First-principles data

An O atom (bonded to 2 In and 1 Ga; to 3 In and 1 Ga without the defect; 3.08 Å from the defect) at an O vacancy (charge +2; the missing O was bonded to 2 In and 1 Ga; nearest metals Ga at 2.1 Å, In at 2.4 Å, In at 2.8 Å, Ga at 3.5 Å and In at 3.8 Å) in amorphous InGaZnO4 (cooled at 270 K/ps) was studied in r2SCAN meta-GGA (remark: not checked against measurements; a learned potential made the glass; includes a lasting rearrangement of the glass; without the cell's charged background, about 0.2 eV higher per unit of positive charge; with the core hole its sign may differ), where its initial-state O 1s binding-energy shift (relative to its element's mean in the defect-free film) equals 0.39 eV and its initial-state O 1s binding-energy shift (relative to the same atom without the defect) equals 0.35 eV.